PBEsol on r²SCAN geometries gives amorphous Ru50Zr50 with one Zr atom replaced by Li (site average) (remark: not checked against measurements; a learned potential made the glass; only 1 site gave a value; sites were chosen for an easy hop of the host's atom) a binding energy to a neighboring Zr vacancy (positive = attractive) of -0.03 eV. RPBE on r²SCAN geometries gives amorphous Ru50Zr50 with one Zr atom replaced by Si (site average) (remark: not checked against measurements; a learned potential made the glass; only 1 site gave a value; sites were chosen for an easy hop of the host's atom) a binding energy to a neighboring Zr vacancy (positive = attractive) of 0.01 eV and an activation barrier for a jump into an adjacent vacant Zr site of 0.21 eV.